Simulation summary

r²SCAN predicts that a Ga atom (neighbours O at 1.82, 1.95, 1.96, 2.01 and 2.10 Å; nearest metal Ga at 3.00 Å; 5.12 Å from the defect) at an O vacancy (charge +1; the missing O was bonded to 3 Ga; nearest metals Ga at 1.7 Å, Ga at 2.4 Å, Zn at 3.3 Å, Zn at 3.4 Å and Ga at 3.5 Å) in gallium zinc oxide (amorphous, 2 Ga per 1 Zn) (remark: not checked against measurements; a learned potential made the glass; this method's Ga and In couplings were 30 to 70% too small in two measured radicals; the isotropic part lacks core polarization; this form is never the stable one in HSE06) has an isotropic ⁶⁹Ga hyperfine coupling of 21.5 MHz, a principal ⁶⁹Ga hyperfine value (smallest in size) of 20.9 MHz, a principal ⁶⁹Ga hyperfine value (middle in size) of 20.9 MHz and a principal ⁶⁹Ga hyperfine value (largest in size) of 22.7 MHz.
LAK on r2SCAN geometries gives a Ga atom (neighbours O at 1.84, 1.86 and 1.89 Å; nearest metal Ga at 2.96 Å; 1.66 Å from the defect) with the most spin in its sphere at an O vacancy (charge +1; the missing O was bonded to 3 Ga; nearest metals Ga at 1.7 Å, Ga at 1.9 Å, Ga at 2.1 Å, Ga at 2.8 Å and Zn at 3.1 Å) in gallium zinc oxide (amorphous, 5 Ga per 1 Zn) (remark: not checked against measurements; a learned potential made the glass; the isotropic part lacks core polarization; this form is never the stable one in HSE06) an isotropic ⁶⁹Ga hyperfine coupling of 1865 MHz, a principal ⁶⁹Ga hyperfine value (smallest in size) of 1792 MHz, a principal ⁶⁹Ga hyperfine value (middle in size) of 1793 MHz and a principal ⁶⁹Ga hyperfine value (largest in size) of 2008 MHz.
HSE06 on r2SCAN geometries gives a Ga atom (neighbours O at 1.90, 1.92, 1.93, 2.00, 2.00 and 2.21 Å; nearest metal Ga at 2.87 Å; 4.72 Å from the defect) at an O vacancy (charge +1; the missing O was bonded to 3 Ga; nearest metals Ga at 1.8 Å, Ga at 1.9 Å, Ga at 2.2 Å, Ga at 3.4 Å and Ga at 3.5 Å) in glassy Ga2O3 (remark: not checked against measurements; a learned potential made the glass; this method's Ga and In couplings were 30 to 70% too small in two measured radicals; the isotropic part lacks core polarization; this form is never the stable one in HSE06) an isotropic ⁶⁹Ga hyperfine coupling of 34.6 MHz, a principal ⁶⁹Ga hyperfine value (smallest in size) of 33.1 MHz, a principal ⁶⁹Ga hyperfine value (middle in size) of 33.2 MHz and a principal ⁶⁹Ga hyperfine value (largest in size) of 37.6 MHz.
HSE06 on r2SCAN geometries gives a Ga atom (neighbours O at 1.83, 1.86, 1.88 and 1.92 Å; nearest metal Ga at 2.75 Å; 1.89 Å from the defect) at an O vacancy (charge +1; the missing O was bonded to 2 Ga and 1 Zn; nearest metals Ga at 1.7 Å, Ga at 1.9 Å, Zn at 2.6 Å, Zn at 2.8 Å and Ga at 3.3 Å) in gallium zinc oxide (amorphous, 1 Ga per 1 Zn) (remark: not checked against measurements; a learned potential made the glass; it may ionize in a larger cell; this method's Ga and In couplings were 30 to 70% too small in two measured radicals; the isotropic part lacks core polarization; this form is never the stable one in HSE06) an isotropic ⁶⁹Ga hyperfine coupling of 211 MHz, a principal ⁶⁹Ga hyperfine value (smallest in size) of 202 MHz, a principal ⁶⁹Ga hyperfine value (middle in size) of 203 MHz and a principal ⁶⁹Ga hyperfine value (largest in size) of 229 MHz.
HSE06 on r2SCAN geometries gives a Ga atom (neighbours O at 1.85, 1.85 and 1.88 Å; nearest metal Zn at 2.69 Å; 1.95 Å from the defect) with the most spin in its sphere at an O vacancy (charge +1; the missing O was bonded to 1 In, 1 Ga and 1 Zn; nearest metals Zn at 1.9 Å, Ga at 2.0 Å, In at 2.6 Å, Ga at 2.6 Å and In at 2.9 Å) in glassy InGaZnO4 (remark: not checked against measurements; a learned potential made the glass; it may ionize in a larger cell; this method's Ga and In couplings were 30 to 70% too small in two measured radicals; the isotropic part lacks core polarization; this form is never the stable one in HSE06) an isotropic ⁶⁹Ga hyperfine coupling of 2124 MHz, a principal ⁶⁹Ga hyperfine value (smallest in size) of 2047 MHz, a principal ⁶⁹Ga hyperfine value (middle in size) of 2048 MHz and a principal ⁶⁹Ga hyperfine value (largest in size) of 2278 MHz.
LAK on r2SCAN geometries gives a Ga atom (neighbours O at 1.83, 1.84 and 1.93 Å; H at 1.63 Å; nearest metal In at 2.93 Å; 1.63 Å from the defect) at an O vacancy holding one H (charge 0; as H on metal; the missing O was bonded to 1 In and 2 Ga; nearest metals In at 1.9 Å, Ga at 2.0 Å, Ga at 2.3 Å, Ga at 3.2 Å and Ga at 3.6 Å) in indium gallium oxide (amorphous, 1 In per 5 Ga) (remark: not checked against measurements; a learned potential made the glass; the isotropic part lacks core polarization; this form is never the stable one in HSE06) an isotropic ⁶⁹Ga hyperfine coupling of 458 MHz, a principal ⁶⁹Ga hyperfine value (smallest in size) of 431 MHz, a principal ⁶⁹Ga hyperfine value (middle in size) of 432 MHz and a principal ⁶⁹Ga hyperfine value (largest in size) of 510 MHz.
LAK on r2SCAN geometries predicts that a Ga atom (neighbours O at 1.77, 1.79 and 1.82 Å; nearest metal Ga at 3.04 Å; 2.17 Å from the defect) at an O vacancy (charge +1; the missing O was bonded to 2 Ga and 1 Zn; nearest metals Ga at 1.9 Å, Zn at 2.0 Å, Ga at 2.2 Å, Ga at 3.7 Å and Zn at 3.9 Å) in a-In–Ga–Zn–O with cation ratio In:Ga:Zn = 1:3:2 (remark: not checked against measurements; a learned potential made the glass; the isotropic part lacks core polarization; this form is never the stable one in HSE06) has an isotropic ⁶⁹Ga hyperfine coupling of 77.0 MHz, a principal ⁶⁹Ga hyperfine value (smallest in size) of 63.0 MHz, a principal ⁶⁹Ga hyperfine value (middle in size) of 65.0 MHz and a principal ⁶⁹Ga hyperfine value (largest in size) of 105 MHz.
LAK on r2SCAN geometries gives a Ga atom (neighbours O at 1.82, 1.82 and 1.91 Å; nearest metal Ga at 3.13 Å; 1.73 Å from the defect) with the most spin in its sphere at an O vacancy (charge +1; the missing O was bonded to 3 Ga; nearest metals Ga at 1.7 Å, Ga at 2.0 Å, Ga at 2.1 Å, Ga at 2.8 Å and Ga at 3.4 Å) in a-In–Ga–Zn–O with cation ratio In:Ga:Zn = 1:4:1 (remark: not checked against measurements; a learned potential made the glass; the isotropic part lacks core polarization; this form is never the stable one in HSE06) an isotropic ⁶⁹Ga hyperfine coupling of 2042 MHz, a principal ⁶⁹Ga hyperfine value (smallest in size) of 1964 MHz, a principal ⁶⁹Ga hyperfine value (middle in size) of 1966 MHz and a principal ⁶⁹Ga hyperfine value (largest in size) of 2197 MHz.